{"compound": "α-cristobalite SiO2(101) at 4.9 single silanols nm⁻² after addition of HCl (4.9 nm⁻²)", "system": "one impact of a neutral 25 eV Ar atom, normal-incidence trajectory, lateral offset 1.69 Å from H (0.7 Å above top) and 1.79 Å from O (at top), T = 0 K", "method": "r2SCAN molecular dynamics", "remark": "one trajectory, not a mean", "maximum recoil energy Er,max of O slab atoms [eV]": 2.59, "maximum recoil energy Er,max of H slab atoms [eV]": 0.38, "maximum recoil energy Er,max of Cl slab atoms [eV]": 1.11}